First-principles data

Compound & Space group & Functional & Remark & Enthalpy of mixing ΔH$_{mix}$ from the P4/mmm end members MgInBr$_2$Cl and MgInI$_2$Cl [meV/atom] \\
\hline
In$_2$Mg$_2$IBr$_3$Cl$_2$ & Fmmm, orthorhombic & HSE & doubtful: the cell and its end members may not have kept one structure & 6.173 \\
MgInIBrCl & Pmmm & MS2 & doubtful: it includes the strain energy of another functional's geometry & 3.833 \\
In$_2$Mg$_2$I$_3$BrCl$_2$ & Fmmm, orthorhombic & MS2 & doubtful: it includes the strain energy of another functional's geometry & 5.833 \\